{"formula": "(2×1) Si(100) with F on every dimer atom, one each", "case": "etch step (*Si)2(*SiF)Si• + SF6(g) → (*Si)2(*SiF)SiF + SF5(g) (the dangling bond taking F from SF6), 1.18 nm² surface cell", "xc": "r²SCAN+rVV10", "remark": "not checked against measurements", "energy of adsorption before the reaction step (negative if bound) [eV]": -0.31, "ΔE_rxn (separated reactants → separated products) [eV]": -1.35}
{"formula": "low-cristobalite SiO2(101) carrying 4.9 single silanol (≡Si–OH) sites per nm²", "case": "etch step (*O)3SiBr + H2O(g) → (*O)2SiBr(OH) + *OH (H2O breaking the Si-O back bond), 1.63 nm² surface cell", "xc": "HSE06-D3(BJ)//r²SCAN+rVV10", "remark": "not checked against measurements", "energy change on adsorption of the intact reactant (negative if bound) [eV]": -0.60, "product energy minus the sum of the isolated reactant energies [eV]": 1.03, "ΔEr for the best of the sites examined (separated reactants to product) [eV]": -0.07}